Simulation summary

compound & symmetry & theory & result \\
\hline
zirconium titanium selenide (ZrTi$_{2}$Se$_{4}$) & C2/m, monoclinic & r²SCAN & orbital-resolved DOS at E$_{F}$ for Zr 4d (eV⁻¹ per Zr atom) 0.73; orbital-resolved DOS at E$_{F}$ for Ti 3d (eV⁻¹ per Ti atom) 0.79; orbital-resolved DOS at E$_{F}$ for Se 4p (eV⁻¹ per Se atom) 0.056 \\
strontium iridium platinum silicide (Sr$_{2}$Ir$_{3}$PtSi$_{4}$) & P$\bar{4}$m2, tetragonal & r²SCAN & orbital-resolved DOS at E$_{F}$ for Sr 4d (eV⁻¹ per Sr atom) 0.47; orbital-resolved DOS at E$_{F}$ for Ir 5d (eV⁻¹ per Ir atom) 0.56; orbital-resolved DOS at E$_{F}$ for Pt 5d (eV⁻¹ per Pt atom) 0.29; orbital-resolved DOS at E$_{F}$ for Si 3p (eV⁻¹ per Si atom) 0.46 \\
PdSbSe$_{3}$ & P2$_{1}$/m, monoclinic & r2SCAN+rVV10 & orbital-resolved DOS at E$_{F}$ for Pd 4d (eV⁻¹ per Pd atom) 0.94; orbital-resolved DOS at E$_{F}$ for Sb 5s (eV⁻¹ per Sb atom) 0.092; orbital-resolved DOS at E$_{F}$ for Sb 5p (eV⁻¹ per Sb atom) 0.27; orbital-resolved DOS at E$_{F}$ for Se 4p (eV⁻¹ per Se atom) 0.66 \\
tantalum iron boride (TaFeB) & P$\bar{6}$2m, hexagonal & r²SCAN & orbital-resolved DOS at E$_{F}$ for Ta 5d (eV⁻¹ per Ta atom) 0.44; orbital-resolved DOS at E$_{F}$ for Fe 3d (eV⁻¹ per Fe atom) 0.55; orbital-resolved DOS at E$_{F}$ for B 2p (eV⁻¹ per B atom) 0.13 \\
Ca2LaAg9 & R-3m & r²SCAN & orbital-resolved DOS at E$_{F}$ for Ca 3d (eV⁻¹ per Ca atom) 0.56; orbital-resolved DOS at E$_{F}$ for La 5d (eV⁻¹ per La atom) 1.66; orbital-resolved DOS at E$_{F}$ for La 4f (eV⁻¹ per La atom) 0.16; orbital-resolved DOS at E$_{F}$ for Ag 4d (eV⁻¹ per Ag atom) 0.053 \\
mercury vanadium telluride (HgV$_{2}$Te$_{4}$) & C2/m, monoclinic & r2SCAN+rVV10 & orbital-resolved DOS at E$_{F}$ for Hg 5d (eV⁻¹ per Hg atom) 0.012; orbital-resolved DOS at E$_{F}$ for V 3d (eV⁻¹ per V atom) 0.69; orbital-resolved DOS at E$_{F}$ for Te 5s (eV⁻¹ per Te atom) 0.008; orbital-resolved DOS at E$_{F}$ for Te 5p (eV⁻¹ per Te atom) 0.26 \\
chromium nickel phosphide (CrNiP$_{2}$) & Pmc2$_{1}$, orthorhombic & r²SCAN & orbital-resolved DOS at E$_{F}$ for Cr 3d (eV⁻¹ per Cr atom) 0.55; orbital-resolved DOS at E$_{F}$ for Ni 3d (eV⁻¹ per Ni atom) 0.30; orbital-resolved DOS at E$_{F}$ for P 3p (eV⁻¹ per P atom) 0.13 \\
Ti3MoIn2 & Cmmm & r²SCAN & orbital-resolved DOS at E$_{F}$ for Ti 3d (eV⁻¹ per Ti atom) 0.60; orbital-resolved DOS at E$_{F}$ for Mo 4d (eV⁻¹ per Mo atom) 0.12; orbital-resolved DOS at E$_{F}$ for In 5s (eV⁻¹ per In atom) 0.004; orbital-resolved DOS at E$_{F}$ for In 5p (eV⁻¹ per In atom) 0.071 \\
Nb-Co-Cu compound NbCo$_{2}$Cu & P4/mmm, tetragonal & r²SCAN & orbital-resolved DOS at E$_{F}$ for Nb 4d (eV⁻¹ per Nb atom) 0.16; orbital-resolved DOS at E$_{F}$ for Co 3d (eV⁻¹ per Co atom) 0.14; orbital-resolved DOS at E$_{F}$ for Cu 3d (eV⁻¹ per Cu atom) 0.045 \\
Sc-Ag-Ga compound Sc$_{5}$AgGa$_{2}$ & I4/mcm, tetragonal & r²SCAN & orbital-resolved DOS at E$_{F}$ for Sc 3d (eV⁻¹ per Sc atom) 1.11; orbital-resolved DOS at E$_{F}$ for Ag 4d (eV⁻¹ per Ag atom) 0.036; orbital-resolved DOS at E$_{F}$ for Ga 4s (eV⁻¹ per Ga atom) 0.017; orbital-resolved DOS at E$_{F}$ for Ga 4p (eV⁻¹ per Ga atom) 0.21 \\
V-Mn-Co compound VMnCo$_{2}$ & Fm$\bar{3}$m, cubic & r²SCAN & orbital-resolved DOS at E$_{F}$ for V 3d (eV⁻¹ per V atom) 1.38; orbital-resolved DOS at E$_{F}$ for Mn 3d (eV⁻¹ per Mn atom) 0.25; orbital-resolved DOS at E$_{F}$ for Co 3d (eV⁻¹ per Co atom) 0.23 \\
Nb-Fe-Pt compound NbFe$_{2}$Pt & P4/mmm, tetragonal & r²SCAN & orbital-resolved DOS at E$_{F}$ for Nb 4d (eV⁻¹ per Nb atom) 0.30; orbital-resolved DOS at E$_{F}$ for Fe 3d (eV⁻¹ per Fe atom) 0.66; orbital-resolved DOS at E$_{F}$ for Pt 5d (eV⁻¹ per Pt atom) 0.16 \\
V2Pd3Pt & Pmm2 & r²SCAN & orbital-resolved DOS at E$_{F}$ for V 3d (eV⁻¹ per V atom) 1.01; orbital-resolved DOS at E$_{F}$ for Pd 4d (eV⁻¹ per Pd atom) 0.25; orbital-resolved DOS at E$_{F}$ for Pt 5d (eV⁻¹ per Pt atom) 0.24 \\
Rh9PdPt2 & P4/mmm & r²SCAN & orbital-resolved DOS at E$_{F}$ for Rh 4d (eV⁻¹ per Rh atom) 1.53; orbital-resolved DOS at E$_{F}$ for Pd 4d (eV⁻¹ per Pd atom) 1.02; orbital-resolved DOS at E$_{F}$ for Pt 5d (eV⁻¹ per Pt atom) 1.04 \\
Ba-Pt-Zn-Ga compound BaPt$_{2}$ZnGa & I$\bar{4}$m2, tetragonal & r²SCAN & orbital-resolved DOS at E$_{F}$ for Ba 5d (eV⁻¹ per Ba atom) 0.43; orbital-resolved DOS at E$_{F}$ for Pt 5d (eV⁻¹ per Pt atom) 0.26; orbital-resolved DOS at E$_{F}$ for Zn 3d (eV⁻¹ per Zn atom) 0.007; orbital-resolved DOS at E$_{F}$ for Ga 4s (eV⁻¹ per Ga atom) 0.078; orbital-resolved DOS at E$_{F}$ for Ga 4p (eV⁻¹ per Ga atom) 0.59 \\
Sr-Ca-Y compound SrCa$_{14}$Y & Amm2, orthorhombic & r²SCAN & orbital-resolved DOS at E$_{F}$ for Sr 4d (eV⁻¹ per Sr atom) 0.67; orbital-resolved DOS at E$_{F}$ for Ca 3d (eV⁻¹ per Ca atom) 0.51; orbital-resolved DOS at E$_{F}$ for Y 4d (eV⁻¹ per Y atom) 1.42 \\